Calculated properties

| Formula | Symmetry | System | Functional | Remark | Result |
|---|---|---|---|---|---|
| NiAuAl4 | P3m1 | - | r2SCAN | doubtful | density of states within about 0.2 eV of the Fermi level 0.326 states/eV per atom |
| Li4FeN2 | No. 71 | - | LDA | doubtful: this method may have relaxed the cell to another structure than the given one | density of states within about 0.2 eV of the Fermi level 0.358 states/eV per atom; largest spin moment on one atom 0.000 μB |
| Sr2Pd4ZnSi3 | P-4m2 | - | LAK | - | density of states within about 0.2 eV of the Fermi level 0.483 states/eV per atom |
| BaAg2As2 | No. 139 | - | LDA | - | density of states within about 0.2 eV of the Fermi level 0.407 states/eV per atom |
| B2 VRu | No. 221 | - | r2SCAN | - | density of states within about 0.2 eV of the Fermi level 1.559 states/eV per atom; mean Fermi velocity 3.192 10⁵ m/s |
| CaRu2S5O | No. 8 | -2% [100] uniaxial strain | PBEsol | - | density of states within about 0.2 eV of the Fermi level 0.376 states/eV per atom; energy relative to the unstrained cell 2.017 meV/atom; uniaxial stress, positive in tension -1.906 GPa |
| Sr2In6Ga | No. 164 | same cell size and shape as Sr2In6Sn | LDA | doubtful | density of states within about 0.2 eV of the Fermi level 0.405 states/eV per atom |
| Mo4W5 | No. 12 | -3% (001) biaxial strain | AM05 | - | density of states within about 0.2 eV of the Fermi level 0.529 states/eV per atom |
| In3PAs2 | No. 164 | - | WC | doubtful | density of states within about 0.2 eV of the Fermi level 0.493 states/eV per atom |
| Co4Rh5Zn | No. 123 | - | BEEF-vdW | - | density of states within about 0.2 eV of the Fermi level 1.399 states/eV per atom; spin polarisation near the Fermi level -8.22 %; largest spin moment on one atom 1.752 μB |
| FeAu7 | No. 225 | - | PBEsol | - | density of states within about 0.2 eV of the Fermi level 1.002 states/eV per atom; spin polarisation near the Fermi level -67.92 %; largest spin moment on one atom 2.993 μB |
| LaGa2 | P6/mmm | - | MS2 | - | density of states within about 0.2 eV of the Fermi level 0.528 states/eV per atom; mean Fermi velocity 4.827 10⁵ m/s |